Calculated properties

gaseous Bi(OH)2, name: dihydroxobismuth
functional: binary-encounter-Bethe (BEB) theory on G0W0 levels//ωB97X-D3(BJ)
remark: not checked against measurements
total electron-impact ionization cross section at 8 eV: 0.0169 Å²
total electron-impact ionization cross section at 10 eV: 0.334 Å²
total electron-impact ionization cross section at 12 eV: 0.761 Å²
total electron-impact ionization cross section at 15 eV: 1.92 Å²
total electron-impact ionization cross section at 20 eV: 3.80 Å²
total electron-impact ionization cross section at 30 eV: 6.36 Å²

gaseous Ru(acac)2, name: bis(acetylacetonato)ruthenium
functional: binary-encounter-Bethe (BEB) theory on Hartree-Fock orbitals with an ωB97M-V threshold
remark: not checked against measurements
total electron-impact ionization cross section at 8 eV: 0.0986 Å²
total electron-impact ionization cross section at 10 eV: 0.594 Å²

gaseous Te(NH2)(OtBu), name: amido(tert-butoxo)tellurium
functional: binary-encounter-Bethe (BEB) theory on G0W0 levels//ωB97X-D3(BJ)
remark: not checked against measurements
total electron-impact ionization cross section at 8 eV: 0.0295 Å²
total electron-impact ionization cross section at 10 eV: 0.685 Å²
total electron-impact ionization cross section at 12 eV: 1.70 Å²
total electron-impact ionization cross section at 15 eV: 4.04 Å²
total electron-impact ionization cross section at 20 eV: 8.77 Å²
total electron-impact ionization cross section at 30 eV: 15.5 Å²

gaseous Hf(SH)2, name: bis(sulfanyl)hafnium
functional: binary-encounter-Bethe (BEB) theory on G0W0 levels//ωB97X-D3(BJ)
remark: not checked against measurements
total electron-impact ionization cross section at 8 eV: 0.235 Å²
total electron-impact ionization cross section at 10 eV: 0.985 Å²
total electron-impact ionization cross section at 12 eV: 2.41 Å²
total electron-impact ionization cross section at 15 eV: 4.93 Å²
total electron-impact ionization cross section at 20 eV: 8.41 Å²
total electron-impact ionization cross section at 30 eV: 12.3 Å²

gaseous Mo(PhEt)(CO)2, name: dicarbonyl(ethylbenzene)molybdenum
functional: binary-encounter-Bethe (BEB) theory on Hartree-Fock orbitals with an ωB97M-V threshold
remark: not checked against measurements
total electron-impact ionization cross section at 8 eV: 0.606 Å²
total electron-impact ionization cross section at 10 eV: 2.05 Å²

gaseous Hf(MeCp)2Me, name: methylbis(methylcyclopentadienyl)hafnium
functional: binary-encounter-Bethe (BEB) theory on G0W0 levels//ωB97X-D3(BJ)
remark: not checked against measurements
total electron-impact ionization cross section at 8 eV: 0.824 Å²
total electron-impact ionization cross section at 10 eV: 2.50 Å²
total electron-impact ionization cross section at 12 eV: 4.72 Å²
total electron-impact ionization cross section at 15 eV: 9.35 Å²
total electron-impact ionization cross section at 20 eV: 17.9 Å²
total electron-impact ionization cross section at 30 eV: 29.8 Å²

gaseous GaHEt, name: ethylhydridogallium
functional: binary-encounter-Bethe (BEB) theory on G0W0 levels//ωB97X-D3(BJ)
remark: not checked against measurements
total electron-impact ionization cross section at 8 eV: 0.0994 Å²
total electron-impact ionization cross section at 10 eV: 0.454 Å²
total electron-impact ionization cross section at 12 eV: 0.998 Å²
total electron-impact ionization cross section at 15 eV: 2.13 Å²
total electron-impact ionization cross section at 20 eV: 4.47 Å²
total electron-impact ionization cross section at 30 eV: 7.54 Å²

gaseous Rh(NMe2)3, name: tris(dimethylamido)rhodium
functional: binary-encounter-Bethe (BEB) theory on Hartree-Fock orbitals with an ωB97M-V threshold
remark: not checked against measurements
total electron-impact ionization cross section at 8 eV: 0.225 Å²

gaseous MgCl(NiPr2), name: chloro(diisopropylamido)magnesium
functional: binary-encounter-Bethe (BEB) theory on G0W0 levels//ωB97X-D3(BJ)
remark: not checked against measurements
total electron-impact ionization cross section at 8 eV: 0.0348 Å²
total electron-impact ionization cross section at 10 eV: 0.447 Å²
total electron-impact ionization cross section at 12 eV: 1.20 Å²
total electron-impact ionization cross section at 15 eV: 4.13 Å²
total electron-impact ionization cross section at 20 eV: 10.2 Å²
total electron-impact ionization cross section at 30 eV: 18.6 Å²

gaseous WMe3, name: trimethyltungsten
functional: binary-encounter-Bethe (BEB) theory on G0W0 levels//ωB97X-D3(BJ)
remark: not checked against measurements
total electron-impact ionization cross section at 8 eV: 0.179 Å²
total electron-impact ionization cross section at 10 eV: 0.887 Å²
total electron-impact ionization cross section at 12 eV: 2.07 Å²
total electron-impact ionization cross section at 15 eV: 4.35 Å²
total electron-impact ionization cross section at 20 eV: 8.43 Å²
total electron-impact ionization cross section at 30 eV: 13.6 Å²

gaseous Ti(C5Me5)(OMe)2, name: dimethoxo(pentamethylcyclopentadienyl)titanium
functional: binary-encounter-Bethe (BEB) theory on Hartree-Fock orbitals with an ωB97M-V threshold
remark: not checked against measurements
total electron-impact ionization cross section at 8 eV: 0.158 Å²
total electron-impact ionization cross section at 10 eV: 0.960 Å²
total electron-impact ionization cross section at 12 eV: 2.02 Å²
total electron-impact ionization cross section at 15 eV: 4.60 Å²

gaseous GeMe3(NiPr2), name: (diisopropylamino)trimethylgermane
functional: binary-encounter-Bethe (BEB) theory on Hartree-Fock orbitals with an ωB97M-V threshold
remark: not checked against measurements
total electron-impact ionization cross section at 8 eV: 0.131 Å²
total electron-impact ionization cross section at 10 eV: 0.571 Å²
total electron-impact ionization cross section at 12 eV: 1.18 Å²
total electron-impact ionization cross section at 15 eV: 3.38 Å²
total electron-impact ionization cross section at 20 eV: 10.1 Å²
total electron-impact ionization cross section at 30 eV: 20.1 Å²

gaseous Mo(CO), name: carbonylmolybdenum
functional: binary-encounter-Bethe (BEB) theory on G0W0 levels//ωB97X-D3(BJ)
remark: not checked against measurements
total electron-impact ionization cross section at 8 eV: 0.341 Å²
total electron-impact ionization cross section at 10 eV: 1.56 Å²
total electron-impact ionization cross section at 12 eV: 2.69 Å²
total electron-impact ionization cross section at 15 eV: 4.13 Å²
total electron-impact ionization cross section at 20 eV: 6.32 Å²
total electron-impact ionization cross section at 30 eV: 8.88 Å²

gaseous La(OH)2, name: dihydroxolanthanum
functional: binary-encounter-Bethe (BEB) theory on G0W0 levels//ωB97X-D3(BJ)
remark: not checked against measurements
total electron-impact ionization cross section at 8 eV: 1.75 Å²
total electron-impact ionization cross section at 10 eV: 2.61 Å²
total electron-impact ionization cross section at 12 eV: 3.47 Å²
total electron-impact ionization cross section at 15 eV: 4.90 Å²
total electron-impact ionization cross section at 20 eV: 6.84 Å²
total electron-impact ionization cross section at 30 eV: 9.06 Å²

gaseous Fe(CO)4(PMe3), name: tetracarbonyl(trimethylphosphine)iron
functional: binary-encounter-Bethe (BEB) theory on Hartree-Fock orbitals with an ωB97M-V threshold
remark: not checked against measurements; its ionization threshold is unsure
total electron-impact ionization cross section at 8 eV: 0.144 Å²
total electron-impact ionization cross section at 10 eV: 0.609 Å²
total electron-impact ionization cross section at 12 eV: 1.12 Å²
total electron-impact ionization cross section at 15 eV: 2.22 Å²
total electron-impact ionization cross section at 20 eV: 5.99 Å²
total electron-impact ionization cross section at 30 eV: 13.7 Å²

gaseous Co(CO)2(NO)(OH2), name: aquadicarbonyl(nitrosyl)cobalt
functional: binary-encounter-Bethe (BEB) theory on G0W0 levels//ωB97X-D3(BJ)
remark: not checked against measurements; spin-contaminated
total electron-impact ionization cross section at 8 eV: 0.0430 Å²
total electron-impact ionization cross section at 10 eV: 0.552 Å²
total electron-impact ionization cross section at 12 eV: 1.19 Å²
total electron-impact ionization cross section at 15 eV: 2.10 Å²
total electron-impact ionization cross section at 20 eV: 4.70 Å²
total electron-impact ionization cross section at 30 eV: 9.39 Å²

gaseous SrMe, name: methylstrontium
functional: binary-encounter-Bethe (BEB) theory on G0W0 levels//ωB97X-D3(BJ)
remark: not checked against measurements
total electron-impact ionization cross section at 8 eV: 1.88 Å²
total electron-impact ionization cross section at 10 eV: 3.42 Å²
total electron-impact ionization cross section at 12 eV: 4.55 Å²
total electron-impact ionization cross section at 15 eV: 6.26 Å²
total electron-impact ionization cross section at 20 eV: 8.07 Å²
total electron-impact ionization cross section at 30 eV: 9.71 Å²

gaseous TaEtCl3, name: trichloro(ethyl)tantalum
functional: binary-encounter-Bethe (BEB) theory on G0W0 levels//ωB97X-D3(BJ)
remark: not checked against measurements
total electron-impact ionization cross section at 8 eV: 0.113 Å²
total electron-impact ionization cross section at 10 eV: 0.366 Å²
total electron-impact ionization cross section at 12 eV: 0.784 Å²
total electron-impact ionization cross section at 15 eV: 3.37 Å²
total electron-impact ionization cross section at 20 eV: 8.64 Å²
total electron-impact ionization cross section at 30 eV: 15.5 Å²

gaseous Cr(C2Me2)(CO)4, name: (2-butyne)tetracarbonylchromium
functional: binary-encounter-Bethe (BEB) theory on G0W0 levels//ωB97X-D3(BJ)
remark: not checked against measurements
total electron-impact ionization cross section at 8 eV: 0.0571 Å²
total electron-impact ionization cross section at 10 eV: 0.592 Å²
total electron-impact ionization cross section at 12 eV: 1.55 Å²
total electron-impact ionization cross section at 15 eV: 3.12 Å²
total electron-impact ionization cross section at 20 eV: 8.25 Å²
total electron-impact ionization cross section at 30 eV: 16.5 Å²

gaseous CaS, name: calcium monosulfide
functional: binary-encounter-Bethe (BEB) theory on G0W0 levels//ωB97X-D3(BJ)
remark: not checked against measurements
total electron-impact ionization cross section at 8 eV: 1.98 Å²
total electron-impact ionization cross section at 10 eV: 4.82 Å²
total electron-impact ionization cross section at 12 eV: 7.06 Å²
total electron-impact ionization cross section at 15 eV: 9.42 Å²
total electron-impact ionization cross section at 20 eV: 11.8 Å²
total electron-impact ionization cross section at 30 eV: 13.8 Å²

gaseous Bi(NMe2), name: (dimethylamido)bismuth
functional: binary-encounter-Bethe (BEB) theory on G0W0 levels//ωB97X-D3(BJ)
remark: not checked against measurements; a ground state's spin is unsure
total electron-impact ionization cross section at 8 eV: 0.199 Å²
total electron-impact ionization cross section at 10 eV: 1.25 Å²
total electron-impact ionization cross section at 12 eV: 2.40 Å²
total electron-impact ionization cross section at 15 eV: 4.11 Å²
total electron-impact ionization cross section at 20 eV: 7.21 Å²
total electron-impact ionization cross section at 30 eV: 11.2 Å²

gaseous AsMe2(NiPr2), name: (diisopropylamino)dimethylarsine
functional: binary-encounter-Bethe (BEB) theory on G0W0 levels//ωB97X-D3(BJ)
remark: not checked against measurements
total electron-impact ionization cross section at 8 eV: 0.0352 Å²
total electron-impact ionization cross section at 10 eV: 0.724 Å²
total electron-impact ionization cross section at 12 eV: 1.72 Å²
total electron-impact ionization cross section at 15 eV: 4.91 Å²
total electron-impact ionization cross section at 20 eV: 12.1 Å²
total electron-impact ionization cross section at 30 eV: 22.3 Å²

gaseous Ir(acac)2, name: bis(acetylacetonato)iridium
functional: binary-encounter-Bethe (BEB) theory on G0W0 levels//ωB97X-D3(BJ)
remark: not checked against measurements
total electron-impact ionization cross section at 8 eV: 0.343 Å²
total electron-impact ionization cross section at 10 eV: 1.88 Å²
total electron-impact ionization cross section at 12 eV: 3.90 Å²
total electron-impact ionization cross section at 15 eV: 7.75 Å²
total electron-impact ionization cross section at 20 eV: 16.2 Å²
total electron-impact ionization cross section at 30 eV: 28.2 Å²

gaseous TiCp2, name: bis(cyclopentadienyl)titanium
functional: binary-encounter-Bethe (BEB) theory on Hartree-Fock orbitals with an ωB97M-V threshold
remark: not checked against measurements
total electron-impact ionization cross section at 8 eV: 0.213 Å²
total electron-impact ionization cross section at 10 eV: 1.29 Å²
total electron-impact ionization cross section at 12 eV: 3.01 Å²
total electron-impact ionization cross section at 15 eV: 5.46 Å²
total electron-impact ionization cross section at 20 eV: 10.6 Å²
total electron-impact ionization cross section at 30 eV: 18.2 Å²